First-principles data

Compound	Symmetry	System	Theory	Remark	Result
adsorbed CH$_{3}$CH(CH$_{3}$)NCHCHNC(CH$_{2}$)CH$_{3}$ on Ni–Si-terminated NiSi(010) (lattice constants ordered b < a < c)	-	-	detailed balance with unit sticking on rev-vdW-DF2	this method missed its lab check on binding energies	common logarithm of the desorption rate coefficient k$_{des}$ in s⁻¹ at 200 °C -22.4; common logarithm of the desorption rate coefficient k$_{des}$ in s⁻¹ at 300 °C -14.8; common logarithm of the desorption rate coefficient k$_{des}$ in s⁻¹ at 400 °C -9.5
HfB$_{2}$	P6/mmm, #191	interstitial iron diffusion	r2SCAN meta-GGA	not checked against measurements; may not be converged with the cell's size; a structure wasn't relaxed in its final electronic state	formation energy of the highest transition state for Fe migration, referenced to bulk Fe 9.63 eV
P4mm PbTiO$_{3}$(001) ferroelectric capacitor with RuO$_{2}$-terminated SrRuO$_{3}$(001) top and bottom electrodes in short circuit	-	17 cation planes thick, ending in PbO, cubic perovskite SrRuO3 strained to fit the film, abrupt single-domain model, with La in place of all the outermost cations at its top interface, polarized away from the top interface, planes counted from the interface that the polarization points away from	r2SCAN+rVV10	not checked against measurements	out-of-plane polar off-centering of cations relative to anions in cation plane 1 0.07 Å; out-of-plane polar off-centering of cations relative to anions in cation plane 2 0.30 Å; out-of-plane polar off-centering of cations relative to anions in cation plane 3 0.39 Å; out-of-plane polar off-centering of cations relative to anions in cation plane 4 0.29 Å; out-of-plane polar off-centering of cations relative to anions in cation plane 5 0.39 Å; out-of-plane polar off-centering of cations relative to anions in cation plane 6 0.29 Å
wurtzite GaN	P63mc	Cd on Ga's site next to Cd on Ga's site, charge +1, spin 3/2, about C1 symmetry, nucleus: Ga with 4 N at 1.94 to 1.95 Å, 3.85 Å from the atom with the most spin, mean of 2 alike	PBEsol on HSE06 geometries	-	⁶⁹Ga nuclear quadrupole coupling eQV_zz/h 4.53 MHz; local spin population from Voronoi analysis 0.001 electrons